Simulation summary

When La1 O6 Rh2 Sr1 (Imm2, orthorhombic) is calculated with r2SCAN meta-GGA, the electron occupation of the 2p subshell per oxygen atom is 4.9 and the occupied O 2p band center relative to the Fermi level is -3.68 eV. We ran r2SCAN meta-GGA on Al1 In1 Pt2 Ti2 (P-6m2, hexagonal) and found that its electron occupation of the 5p subshell per indium atom is 2.5, its occupied In 5p band center relative to the Fermi level is -3.63 eV, its electron occupation of the 3p subshell per aluminum atom is 2.5 and its occupied Al 3p band center relative to the Fermi level is -3.49 eV. When SrLaI2Br2 (C2/c) is calculated with r2SCAN+rVV10, the electron occupation of the 4p subshell per bromine atom is 5.5 and the occupied Br 4p band center relative to the Fermi level is -5.99 eV. We ran r2SCAN meta-GGA on Al2 Hf2 Zr1 (P4/mbm, tetragonal) and found that its electron occupation of the 5d subshell per hafnium atom is 3.2, its occupied Hf 5d band center relative to the Fermi level is -1.58 eV, its electron occupation of the 4d subshell per zirconium atom is 2.9, its occupied Zr 4d band center relative to the Fermi level is -1.24 eV, its electron occupation of the 3p subshell per aluminum atom is 2.3 and its occupied Al 3p band center relative to the Fermi level is -2.42 eV. When Ag1 As1 O1 Se1 (P2_1, monoclinic) is calculated with r2SCAN meta-GGA, the electron occupation of the 2p subshell per oxygen atom is 4.7, the occupied O 2p band center relative to the valence band maximum is -4.63 eV, the electron occupation of the 4p subshell per selenium atom is 4.6 and the occupied Se 4p band center relative to the valence band maximum is -2.72 eV. We ran r2SCAN meta-GGA on Al6 Cu5 Y3 (Pmmn, orthorhombic) and found that its electron occupation of the 4d subshell per yttrium atom is 2.3, its occupied Y 4d band center relative to the Fermi level is -2.42 eV, its electron occupation of the 3d subshell per copper atom is 9.7, its occupied Cu 3d band center relative to the Fermi level is -3.62 eV, its electron occupation of the 3p subshell per aluminum atom is 2.5 and its occupied Al 3p band center relative to the Fermi level is -3.05 eV. When Y3Ni2Ge4 (C2/m) is calculated with r2SCAN meta-GGA, the electron occupation of the 4p subshell per germanium atom is 3.0 and the occupied Ge 4p band center relative to the Fermi level is -3.05 eV. We ran r2SCAN meta-GGA on augelite (Al2(PO4)(OH)3) and found that its electron occupation of the 2p subshell per oxygen atom is 5.1 and its occupied O 2p band center relative to the valence band maximum is -2.95 eV.